Calculated properties

| compound | system | theory | remark | log₁₀ of the forward rate constant kf (s⁻¹) at 200 °C | log₁₀ of the forward rate constant kf (s⁻¹) at 300 °C | log₁₀ of the forward rate constant kf (s⁻¹) at 400 °C |
|---|---|---|---|---|---|---|
| elementary step RuO(acac)* → O* + Ru(acac)* over Ru(10-11) | acac: acetylacetonate | harmonic transition-state theory on rev-vdW-DF2 | this method missed its lab check on barriers | 9.3 | 10.0 | 10.5 |